Computed values

Formula, Symmetry, System, Functional, Result
Ir (iridium), Fm-3m, "vacancy-assisted Ru migration, Ir-site substitutional–vacancy pair, vacancy also on the Ir site", PBEsol on r2SCAN geometries, local magnetic moment on Ru in the transition state 0.0 μ_B
Cu, Fm-3m, "solute Ru on the (111) surface, unreconstructed, with the B step (close-packed, with a triangular microfacet), on the vicinal (332) surface with terraces 11.7 Å wide, one Ru per 7.6 Å of step, with Ru as an adatom on the terrace, in an fcc hollow", DFT (PBEsol), magnetic moment on the Ru atom 2.0 μ_B